Q: What does DFT-r2SCAN give for Li2BiAsO6 (#5)?
A: The mean electron effective mass is 0.51 electron masses.

Task: estimate the r2SCAN+SOC result for Ni2C (I4/mcm) (at 8 GPa).
Answer: volume 8.4 Å³ per atom

Task: estimate the optB86b-vdW result for Lu2OSeF2 (#166).
Answer: computed smallest direct gap 2.798 eV

Q: What does LAK give for cubic perovskite BaMoO3 (+1% uniaxial deformation along [001], cell otherwise fixed)?
A: The density of states within about 0.2 eV of the Fermi level is 0.428 states/eV per atom, the energy relative to the unstrained cell is 0.066 meV/atom and the uniaxial stress, positive in tension is 1.912 GPa.